Computed values

According to DFT (r2SCAN), C at the [1-10]-tilt Σ11 (113) symmetric grain boundary in fcc Cu (interstitial, 4.72 solute atoms per nm²) has a minimum C-Cu distance of 1.97 Å, a Bader partial charge on the C solute of -1.02 e and a normal expansion relative to the clean grain boundary of 0.14 Å.